Simulation summary

1. 4H-SiC (P63mc), Ru on Si's site, 4H polytype, charge +1, spin 1/2, on the hexagonal site of Si, about C1 symmetry, nucleus: Si with 4 C at 1.87 to 1.92 Å, 3.1 Å from the atom with the most spin: r2SCAN on HSE06 geometries (remark: sensitive to the k-mesh; the isotropic part lacks core polarization) ²⁹Si Fermi contact term -33.7 MHz, axial component b of the ²⁹Si hyperfine tensor (A∥ = a + 2b) -4.02 MHz
2. c-silicon, complex of Al on a lattice site and Te on a lattice site, charge 0, spin 1/2, about C3v symmetry, nucleus: Si with 4 Si at 2.36 Å, 4.49 Å from the atom with the most spin, mean of 3 alike: r2SCAN on HSE06 geometries (remark: the cell is far too small for this state; the isotropic part lacks core polarization) ²⁹Si Fermi contact term -21.1 MHz, axial component b of the ²⁹Si hyperfine tensor (A∥ = a + 2b) 0.08 MHz
3. beta-silicon nitride (P63/m), Ir atom occupying a Si lattice site, charge -1, spin 1, about Cs symmetry, nucleus: Si with 4 N at 1.66 to 1.73 Å, 3.17 Å from the atom with the most spin: r2SCAN on HSE06 geometries (remark: the ground state is unsure; the isotropic part lacks core polarization) ²⁹Si Fermi contact term -2.65 MHz, axial component b of the ²⁹Si hyperfine tensor (A∥ = a + 2b) 0.69 MHz
4. zircon-type hafnium silicate, Mn atom occupying a Hf lattice site, charge +2, spin 5/2, about Cs symmetry, nucleus: Si with 4 O at 1.60 to 1.64 Å, 3.51 Å from the atom with the most spin: PBEsol on HSE06 geometries (remark: the isotropic part lacks core polarization) ²⁹Si Fermi contact term 7.27 MHz, axial component b of the ²⁹Si hyperfine tensor (A∥ = a + 2b) 0.31 MHz